DFT results

formula; space group; functional; average QTAIM charge of Rh [e]; average QTAIM charge of Pd [e]; average QTAIM charge of Cu [e]
monoclinic RhPdCu3; Cm; r2SCAN meta-GGA; -0.19; -0.25; 0.15